At the HSE06 level, AlMo2O6 (space group P42/mnm) shows a volume of 10.1 Å3/atom.

At the the study of a defect in HSE06 (with r2SCAN+rVV10's lattice and size correction) level, Te vacancy in Cs3AgTe2 (space group R-3c) shows an energy distance from the anion vacancy's deepest charge transition level to the closer band edge with the HSE06 hybrid functional of 1.28 eV and a donor level below the CBM (HSE06) of 1.28 eV.

According to r2SCAN, the Ba-Pd-Sn compound BaPd₃Sn₂ (space group P6mm, no. 183) has a volume of 22.6 Å3/atom.

At the r2SCAN level, ZrTa3C4 (space group R-3m) shows a formation enthalpy of -0.78 eV/atom.